| formula | space group | case | functional | effective mass of electrons [mₑ] |
|---|---|---|---|---|
| Li₂O₃Ti | No. 15 | - | LDA | 0.88 |
| ScInN2 | C2/m | -1% biaxial strain in the (001) plane | PBEsol | 0.42 |
| Ba2PbTiO6 | P4/mmm | at 8 GPa | PBE | 0.31 |
| Ga₂In₂SSe₃ | - | nanosheet, biaxial strain ε∥ = +0.75% | PBE | 0.20 |